Simulation summary

We ran optB86b-vdW on a neutral Pd-on-Ag antisite defect in La2Pd3AgP4 (P-4m2, #115) (vs. pure elements, 40 atoms/cell) (remark: doubtful: it includes the strain energy of another functional's geometry) and found that its formation energy E_f is -1.03 eV.

When a neutral Sb vacancy (site 1 of 2) in ordered Ga0.5Al0.5Sb (C222, #21) (vs. pure elements, 24 atoms/cell) is calculated with DFT-LDA (remark: doubtful: it includes the strain energy of another functional's geometry), the formation energy E_f is 3.28 eV.

We ran r²SCAN on a neutral Ba vacancy (9-fold site) in Ba3SeO6 (R-3, #148) (vs. pure elements, 30 atoms/cell) and found that its formation energy E_f is 8.72 eV.

When a neutral C-on-Si antisite defect (site 5 of 5) in Si5C3 (P3m1, #156) (Si-rich case, periodic cell with 32 atoms) is calculated with SCAN (remark: doubtful: it includes the strain energy of another functional's geometry), the formation energy E_f is 3.86 eV.

We ran N12 on the neutral O self-interstitial in UCdO4 (Cmmm, #65) (vs. pure elements, 24 atoms/cell) (remark: doubtful: it includes the strain energy of another functional's geometry) and found that its formation energy E_f is 1.22 eV.

We ran AM05 on a neutral Zr-on-Hf antisite defect in ordered CaHf0.5Zr0.5Sb2 (P2/m, #10) (vs. pure elements, 32 atoms/cell) (remark: doubtful: it includes the strain energy of another functional's geometry) and found that its formation energy E_f is -0.34 eV.

We ran SevenNet-0+D3(BJ) (machine-learned potential) on a neutral S vacancy (site 3 of 3) in WMoS3Se (Imm2) (24-atom cell, from the pure elements) and found that its formation energy E_f is 3.28 eV.

We ran WC on a neutral Ba vacancy in Ba2Au4AgSi3 (P-4m2) (30-atom cell, from the pure elements) (remark: doubtful: it includes the strain energy of another functional's geometry) and found that its formation energy E_f is 4.59 eV.

We ran r²SCAN on a neutral Mn vacancy (site 2 of 2) in Mn3Si2Te6 (P-31c, #163) (vs. pure elements, 44 atoms/cell) (remark: not the ground state) and found that its formation energy E_f is 1.60 eV.

We ran SCAN+rVV10 on a neutral Se-on-S antisite defect (site 3 of 7) in TaMo3S7Se (P3m1, #156) (vs. pure elements, 48 atoms/cell) (remark: doubtful: it includes the strain energy of another functional's geometry) and found that its formation energy E_f is 0.66 eV.

We ran GGA-PBEsol on a neutral H interstitial in Ca2SnBiO6 (R3, #146) (vs. pure elements, 30 atoms/cell) and found that its formation energy E_f is 1.05 eV.

We ran HSE on a neutral As vacancy (site 2 of 2) in Ga5As2Sb3 (Cm) (30-atom cell, from the pure elements) (remark: doubtful: it includes the strain energy of another functional's geometry) and found that its formation energy E_f is 3.57 eV.

We ran DFT-LDA on a neutral P vacancy (site 1 of 2) in Al3PAsSb (P1, #1) (vs. pure elements, 48 atoms/cell) (remark: doubtful: it includes the strain energy of another functional's geometry) and found that its formation energy E_f is 3.99 eV.

When a neutral H interstitial in Li2TiN2 (P-3m1, #164) (vs. pure elements, 45 atoms/cell) is calculated with SevenNet-0 (machine-learned potential), the formation energy E_f is 0.89 eV.

When a neutral B interstitial in Zr3RhCu2Al3 (P31m, #157) (vs. pure elements, 27 atoms/cell) is calculated with PET-OMAD-S (machine-learned potential), the formation energy E_f is 0.76 eV.

When a neutral Si vacancy (site 3 of 4) in Sn2Si2Ge3 (P1, #1) (vs. pure elements, 42 atoms/cell) is calculated with GGA-PBEsol (remark: doubtful), the formation energy E_f is 2.24 eV.

We ran GGA-PBEsol on a neutral P-on-In antisite defect (site 4 of 6) in In3PSb2 (P3m1, #156) (vs. pure elements, 36 atoms/cell) and found that its formation energy E_f is 2.07 eV.

We ran GGA-PBEsol on the neutral Y self-interstitial in Y3O (P6322, #182) (Y-rich case, periodic cell with 24 atoms) and found that its formation energy E_f is 2.56 eV.

When a neutral Rb interstitial in RbNaTeBr6 (P312) (27-atom cell, from the pure elements) is calculated with WC (remark: doubtful: it includes the strain energy of another functional's geometry), the formation energy E_f is -1.59 eV.

When a neutral B interstitial in Pd5In (R32, #155) (Pd-rich case, periodic cell with 24 atoms) is calculated with MS-PBEl (remark: doubtful: it includes the strain energy of another functional's geometry), the formation energy E_f is -0.23 eV.

We ran r²SCAN on a neutral Ti vacancy in Ta2WTiC4 (Cmmm, #65) (vs. pure elements, 32 atoms/cell) and found that its formation energy E_f is 4.71 eV.

We ran GGA-PBEsol on a neutral Ag vacancy (site 3 of 4) in Ag5Cu3 (P-4m2, #115) (Cu-rich case, periodic cell with 32 atoms) and found that its formation energy E_f is 1.03 eV.

We ran r²SCAN on the neutral Pd self-interstitial in MgPd4As2 (P1, #1) (vs. pure elements, 28 atoms/cell) (remark: doubtful: it includes the strain energy of another functional's geometry) and found that its formation energy E_f is 0.48 eV.

We ran r2SCAN+D3(BJ)-ATM on a neutral Cd vacancy (site 5 of 5) in MgCd5Se2Te4 (P3m1, #156) (vs. pure elements, 36 atoms/cell) and found that its formation energy E_f is 3.68 eV.